HSE06 with r2SCAN's spin-orbit shift gives the 2D heterostructure ZnPS₃/In2Se3-oct a calculated energy gap of In₂Se₃-oct of 1.504 eV and a calculated energy gap of ZnPS₃ of 3.430 eV.
HSE06 with r2SCAN's spin-orbit shift gives WSeTe on In2Se3-oct (remark: unreliable, as it has next to no gap) a calculated energy gap of In₂Se₃-oct of 1.504 eV and a calculated energy gap of WSeTe of 1.493 eV.